Simulation summary

When ZnIn₂GeN₄ (Pmn2₁) (temperature: 300) is calculated with Boltzmann equation in r2SCAN, the mean lattice thermal conductivity at 300 K by the Boltzmann equation in r2SCAN is 33.24 W/(m K), the lattice thermal conductivity in its worst direction at 300 K by the Boltzmann equation in r2SCAN is 31.33 W/(m K), the ratio of the best direction's lattice thermal conductivity to the worst's at 300 K by the Boltzmann equation in r2SCAN is 1.16, the mean width of the phonons, as a share of their frequency, at 300 K by the Boltzmann equation in r2SCAN is 0.70 % and the share of the lattice thermal conductivity that is tunnelling between modes at 300 K by the Boltzmann equation in r2SCAN is 0.41 %.